r²SCAN+rVV10 predicts that a Ti interstitial defect in ordered GeSe₀.₂₅S₀.₇₅ (P1̄) (atomically ordered alloy) (remark: the spin is unsure; a lower state may be missing; this charge state isn't settled) has a m_loc(Ti), q = +3, PAW-sphere projection of 0.77 μ_B, a m_loc(Ti), q = -1, PAW-sphere projection of 0.70 μ_B and a m_loc(Ti), q = -2, PAW-sphere projection of 1.16 μ_B.